Ca12As5N2 (#12); r2SCAN+rVV10; average Bader volume of Ca: 17.6 Å^3; average Bader volume of As: 51.4 Å^3; average Bader volume of N: 23.2 Å^3
Sc3Se3S (#214); DFT (r2SCAN); average Bader volume of Sc: 10.8 Å^3; average Bader volume of Se: 31.9 Å^3; average Bader volume of S: 26.2 Å^3